| crystal | space group | case | theory | remark | result |
|---|---|---|---|---|---|
| gaseous dicarbonyl(cyclopentadienyl)(ethyl)ruthenium (RuCpEt(CO)2) | - | O atom (bonded to C; one of 2 alike), free gas-phase molecule | r2SCAN on r2SCAN+rVV10 geometries | - | initial-state Bader charge of O (no core hole) -1.16 e; QTAIM charge of O in the presence of the core hole, including the hole's charge -0.68 e |
| hydroxylated α-cristobalite SiO₂(101) (single silanols, 4.9 OH/nm²) | - | surface O atom (bonded to Si, and to Hf of the adsorbate; 0.1 Å above the adsorbate-free surface's top heavy atom) beside the adsorbed product of the step O-Hf(MeCp)2(OMe)* + H2O → O-Hf(MeCp)2(OH)* + MeOH (earlier: Hf(MeCp)2Me(OMe) binds at O-H and loses Me as CH4), at a coverage of 0.61/nm² | r2SCAN on r2SCAN+rVV10 geometries | the product may have lower forms | initial-state Bader charge of O (no core hole) -1.46 e; QTAIM charge of O in the presence of the core hole, including the hole's charge -0.84 e |
| ZnGaInO₄ | P2/m | Ta substituting for Ga (Ta_Ga), row-ordered Ga/Zn, charge state +2 | r²SCAN | - | Bader effective charge of an individual O atom at a distance of 1.8 Å from the defect center -1.21 e; O Bader charge (mean of 3 atoms, 1.9 Å from defect centre) -1.25 e; Bader effective charge of an individual O atom at a distance of 2.1 Å from the defect center -1.32 e; Bader effective charge of an individual Ga atom at a distance of 3.3 Å from the defect center 1.90 e; Zn Bader charge (mean of 2 atoms, 3.3 Å from defect centre) 1.32 e; Ga Bader charge (mean of 2 atoms, 3.4 Å from defect centre) 1.93 e |
| clean (0001)-oriented α-Al₂O₃ surface | - | surface O atom (bonded to 5 Al; 2.2 Å below the adsorbate-free surface's top heavy atom) beside the adsorbed product of the step Hf(NEtMe)4 → Hf(NEtMe)3* + NEtMe*, at a coverage of 0.73/nm² | r2SCAN on r2SCAN+rVV10 geometries | the product may have lower forms | initial-state Bader charge of O (no core hole) -1.70 e; QTAIM charge of O in the presence of the core hole, including the hole's charge -0.99 e |
| clean Cu(111) surface | - | O atom (bonded to 3 Cu of the surface) of reacted N2O (split into N2 (on Cu) and O (on Cu)), at a coverage of 1.14/nm² | r2SCAN on r2SCAN+rVV10 geometries | other products may be lower | initial-state Bader charge of O (no core hole) -0.98 e; QTAIM charge of O in the presence of the core hole, including the hole's charge -0.73 e; extra electrons in the adsorbate's Bader volumes with the core hole relative to the ground state (overestimate of charge transfer) 0.76 |
| fully oxygen-covered TiN(111), with the O adatoms extending the N sublattice and a third of them carrying H | - | surface O atom (bonded to 3 Ti, and to Mo of the adsorbate; level with the adsorbate-free surface's top heavy atom) beside the adsorbed product of the step O-H* + MoO2Cl2 → O-MoO2Cl* + HCl, at a coverage of 1.08/nm² | r2SCAN on r2SCAN+rVV10 geometries | an idealized termination; the product may have lower forms | initial-state Bader charge of O (no core hole) -1.27 e; QTAIM charge of O in the presence of the core hole, including the hole's charge -0.82 e |
| amorphous HfO₂ with 6.7 OH groups/nm² | - | surface O atom (bonded to 2 H and Hf; donating an H bond to F, donating an H bond to O; 1.2 Å below the adsorbate-free surface's top heavy atom) beside intact adsorbed BF3, at a coverage of 0.84/nm² | r2SCAN on r2SCAN+rVV10 geometries | one small patch, and a learned potential made the glass; a bond of the surface opens | initial-state Bader charge of O (no core hole) -1.38 e; QTAIM charge of O in the presence of the core hole, including the hole's charge -0.89 e |
| bare Co(0001) | - | O atom (bonded to C, and to Co of the surface; one of 3 alike) of intact adsorbed Mo(CO)6, coverage 1.19 per nm² | r2SCAN on r2SCAN+rVV10 geometries | at best metastable, as a reacted form is lower | initial-state Bader charge of O (no core hole) -1.13 e; QTAIM charge of O in the presence of the core hole, including the hole's charge -0.77 e; extra electrons in the adsorbate's Bader volumes with the core hole relative to the ground state (overestimate of charge transfer) 0.91; range of initial-state O 1s core-level shifts among like atoms (max − min) 0.34 eV |